Simulation summary

compound	symmetry	system	functional	remark	result
tetragonal RuNiSi$_2$	P4/mmm	-	PBEsol	-	elastic Debye temperature θ$_D$ 479.6 K
trigonal ordered Mo$_{0.5}$W$_{0.5}$Se$_2$	P$\bar{3}$m1	As incorporated on the Se sublattice (site 2 of 4), 1 out of 24	LDA	doubtful: it includes the strain energy of another functional's geometry	substitution energy 1.47 eV